Computed values

1. gaseous MoF4(NH2), name: amidotetrafluoromolybdenum: CCSD(T)//ωB97X-D3(BJ) (remark: not checked against measurements; a large triples correction) vertical ionization energy 9.72 eV
2. gaseous HfCl3(NEtMe), name: trichloro(ethylmethylamido)hafnium: ωB97M-V//ωB97X-D3(BJ) (remark: not checked against measurements) vertical ionization energy 9.04 eV, adiabatic ionization energy 8.44 eV, adiabatic electron affinity 0.60 eV, anion vertical detachment energy 1.62 eV